First-principles data

Within CCSD(T)//ωB97X-D3(BJ), the gas-phase dissociative ionization e⁻ + CF3OCH3 → CF3O + CH3⁺ + 2 e⁻ (parent molecule: methyl trifluoromethyl ether) is found to have a thermodynamic threshold (T = 0 K) of 13.93 eV.
Within B2GP-PLYP-D3(BJ)//ωB97X-D3(BJ), the gas-phase dissociative electron attachment e⁻ + Ta(OMe)5 → Ta(OMe)4 + OCH3⁻ (remark: not checked against measurements) is found to have a thermodynamic threshold (T = 0 K) of 3.06 eV.
the gas-phase dissociative electron attachment e⁻ + Rh(EtCp)(cod) → Rh(EtCp)⁻ + cod (cod: 1,5-cyclooctadiene) was studied in PBE0-D3(BJ)//ωB97X-D3(BJ) (remark: not checked against measurements), where its thermodynamic threshold (T = 0 K) equals 3.06 eV.
Within r2SCAN-D4//ωB97X-D3(BJ), the gas-phase dissociative ionization e⁻ + ZnMe(dmp) → Zn(dmp)⁺ + CH3 + 2 e⁻ (dmp: 3-dimethylaminopropyl) (remark: not checked against measurements) is found to have a thermodynamic threshold (T = 0 K) of 8.69 eV.
the gas-phase dissociative ionization e⁻ + Si(nPr)F2 → Si(nPr)F + F⁺ + 2 e⁻ was studied in r2SCAN-D4//ωB97X-D3(BJ) (remark: not checked against measurements), where its thermodynamic threshold (T = 0 K) equals 23.00 eV.
the gas-phase dissociative electron attachment e⁻ + BBr3(PMe3) → BBr2(PMe3) + Br⁻ was studied in PBE0-D3(BJ)//ωB97X-D3(BJ) (remark: not checked against measurements), where its thermodynamic threshold (T = 0 K) equals 0.59 eV.
Within B2GP-PLYP-D3(BJ)//ωB97X-D3(BJ), the gas-phase dissociative electron attachment e⁻ + GeMe2(OMe) → GeMe2 + OCH3⁻ (remark: not checked against measurements; a structure keeps a stray imaginary mode) is found to have a thermodynamic threshold (T = 0 K) of 1.23 eV.
the reaction Ga(NCO)$_{2}$(g) + e⁻ → Ga(NCO)(g) + NCO⁻(g) was studied in r2SCAN-D4//ωB97X-D3(BJ) (remark: not checked against measurements), where its thermodynamic threshold (T = 0 K) equals -1.18 eV.
the gas-phase dissociative ionization e⁻ + PbMe2 → PbMe⁺ + CH3 + 2 e⁻ was studied in ωB97M-V//ωB97X-D3(BJ) (remark: not checked against measurements), where its thermodynamic threshold (T = 0 K) equals 8.62 eV.
the reaction GeClBr$_{2}$(g) + e⁻ → GeClBr(g) + Br⁻(g) was studied in CCSD(T)//ωB97X-D3(BJ) (remark: not checked against measurements), where its thermodynamic threshold (T = 0 K) equals -1.89 eV.
Within ωB97M-V//ωB97X-D3(BJ), electron-impact cracking of RhH(PF$_{3}$)$_{4}$ gas to RhH(PF$_{3}$)$_{3}$⁺ + PF$_{3}$ + 2e⁻ (remark: not checked against measurements) is found to have a thermodynamic threshold (T = 0 K) of 9.61 eV.
the gas-phase dissociative electron attachment e⁻ + ZnH(NiPr2) → Zn(NiPr2)⁻ + H was studied in B2GP-PLYP-D3(BJ)//ωB97X-D3(BJ) (remark: not checked against measurements), where its thermodynamic threshold (T = 0 K) equals 2.18 eV.
Within CCSD(T)//ωB97X-D3(BJ), the reaction MgClBr(g) + e⁻ → MgBr(g) + Cl⁻(g) (remark: not checked against measurements) is found to have a thermodynamic threshold (T = 0 K) of 1.20 eV.
the gas-phase dissociative ionization e⁻ + AlMe2Br → AlMeBr + CH3⁺ + 2 e⁻ was studied in r2SCAN-D4//ωB97X-D3(BJ) (remark: not checked against measurements), where its thermodynamic threshold (T = 0 K) equals 13.38 eV.
the gas-phase dissociative ionization e⁻ + CF3CH2OH → OCH2CF3 + H⁺ + 2 e⁻ (parent molecule: 2,2,2-trifluoroethanol) was studied in ωB97M-V//ωB97X-D3(BJ), where its thermodynamic threshold (T = 0 K) equals 17.92 eV.
Within CCSD(T)//ωB97X-D3(BJ), the gas-phase dissociative electron attachment e⁻ + AlMe2(GeH3) → AlMe(GeH3) + CH3⁻ (remark: not checked against measurements) is found to have a thermodynamic threshold (T = 0 K) of 3.41 eV.
Within r2SCAN-D4//ωB97X-D3(BJ), the gas-phase dissociative electron attachment e⁻ + TaF4(OSiMe3) → TaF4 + OSiMe3⁻ (remark: not checked against measurements) is found to have a thermodynamic threshold (T = 0 K) of 2.60 eV.
Within CCSD(T)//ωB97X-D3(BJ), dissociative ionization of gaseous SiHFBr into SiFBr + H⁺ + 2 e⁻ by electron impact (remark: not checked against measurements) is found to have a thermodynamic threshold (T = 0 K) of 15.48 eV.
electron-impact cracking of HfF$_{3}$(OH) gas to HfF$_{2}$(OH)⁺ + F + 2e⁻ was studied in CCSD(T)//ωB97X-D3(BJ) (remark: not checked against measurements), where its thermodynamic threshold (T = 0 K) equals 14.41 eV.
Within PBE0-D3(BJ)//ωB97X-D3(BJ), Cl⁻ formation from gaseous TaO$_{2}$Cl by electron-induced ion-pair dissociation, leaving TaO$_{2}$⁺ (remark: not checked against measurements) is found to have a thermodynamic threshold (T = 0 K) of 9.71 eV.
Within r2SCAN-D4//ωB97X-D3(BJ), the gas-phase dissociative electron attachment e⁻ + GeMeI3 → GeMeI2⁻ + I (remark: not checked against measurements) is found to have a thermodynamic threshold (T = 0 K) of -0.43 eV.
Within CCSD(T)//ωB97X-D3(BJ), the gas-phase dissociative electron attachment e⁻ + Si(CF3) → Si + CF3⁻ (remark: not checked against measurements) is found to have a thermodynamic threshold (T = 0 K) of 1.06 eV.
Within ωB97M-V//ωB97X-D3(BJ), the gas-phase dissociative ionization e⁻ + InHMe2 → InMe2⁺ + H + 2 e⁻ (remark: not checked against measurements) is found to have a thermodynamic threshold (T = 0 K) of 8.87 eV.
the gas-phase ion-pair formation e⁻ + GeMe3(NSi2H6) → GeMe2(NSi2H6)⁺ + CH3⁻ + e⁻ was studied in ωB97M-V//ωB97X-D3(BJ) (remark: not checked against measurements), where its thermodynamic threshold (T = 0 K) equals 9.45 eV.
Within ωB97M-V//ωB97X-D3(BJ), electron-impact dissociative attachment of CHF2OCH3 gas forming CH3OCHF and F⁻ (parent molecule: difluoromethyl methyl ether) (remark: not checked against measurements) is found to have a thermodynamic threshold (T = 0 K) of 2.00 eV.
Within PBE0-D3(BJ)//ωB97X-D3(BJ), dissociative electron attachment to gas-phase FeF$_{3}$ yielding FeF$_{2}$⁻ + F (remark: not checked against measurements) is found to have a thermodynamic threshold (T = 0 K) of 2.09 eV.
the gas-phase dissociative ionization e⁻ + SiMe2(SiH3) → SiMe(SiH3) + CH3⁺ + 2 e⁻ was studied in r2SCAN-D4//ωB97X-D3(BJ) (remark: not checked against measurements), where its thermodynamic threshold (T = 0 K) equals 13.11 eV.
electron-impact cracking of FeCl$_{2}$(CO)$_{2}$ gas to FeCl$_{2}$(CO)⁺ + CO + 2e⁻ was studied in r2SCAN-D4//ωB97X-D3(BJ) (remark: not checked against measurements), where its thermodynamic threshold (T = 0 K) equals 9.90 eV.
the gas-phase dissociative ionization e⁻ + TaCl4(NHMe) → TaCl4 + NHMe⁺ (rearranged) + 2 e⁻ was studied in ωB97M-V//ωB97X-D3(BJ) (remark: not checked against measurements), where its thermodynamic threshold (T = 0 K) equals 9.30 eV.
the gas-phase dissociative ionization e⁻ + SiMe3(acac) → SiMe3 + acac⁺ (rearranged) + 2 e⁻ (acac: acetylacetonato) was studied in PBE0-D3(BJ)//ωB97X-D3(BJ) (remark: not checked against measurements), where its thermodynamic threshold (T = 0 K) equals 12.38 eV.
Cl⁻ formation from gaseous InCl$_{3}$(OH$_{2}$) by electron-induced ion-pair dissociation, leaving InCl$_{2}$(OH$_{2}$)⁺ was studied in PBE0-D3(BJ)//ωB97X-D3(BJ) (remark: not checked against measurements), where its thermodynamic threshold (T = 0 K) equals 7.53 eV.
the gas-phase dissociative electron attachment e⁻ + InH(OtBu) → InH⁻ + OtBu was studied in ωB97M-V//ωB97X-D3(BJ) (remark: not checked against measurements), where its thermodynamic threshold (T = 0 K) equals 1.64 eV.